{"formula": "6H-silicon carbide", "sg": "P6_3mc, No. 186", "case": "(10-10) in-plane biaxial strain of +1%", "experiment": "unstrained SiC (6H, P63mc): static permittivity = 9.66 (300 K)", "xc": "r²SCAN", "ε_s": 10.0}
{"formula": "Mg2Zn3Te5", "sg": "I-4m2", "case": "+0.75% uniaxial strain along [110]", "xc": "GGA-PBEsol", "ε_s": 10.1}
{"formula": "Mg3Zn2Se5", "sg": "I-4m2, No. 119", "xc": "GGA-PBEsol", "ε_s": 8.4}
{"formula": "KNaLiVSe4", "sg": "I-4, No. 82", "xc": "GGA-PBEsol", "remark": "doubtful", "ε_s": 12.1}
{"formula": "MgCd3Se2Te2", "sg": "Cmm2, No. 35", "xc": "GGA-PBEsol", "remark": "doubtful", "ε_s": 10.7}
{"formula": "RbKCa2P2", "sg": "P4mm, No. 99", "xc": "GGA-PBEsol", "ε_s": 14.4}
{"formula": "KHI2", "sg": "I4/mcm", "case": "+1.5% biaxial strain in the (001) plane", "xc": "GGA-PBEsol", "ε_s": 9.4}
{"formula": "silver tetrathiophosphate", "sg": "Pmn2_1, No. 31", "case": "under biaxial strain of +1% in the (100) plane, other dimensions fixed", "xc": "r²SCAN", "ε_s": 9.4}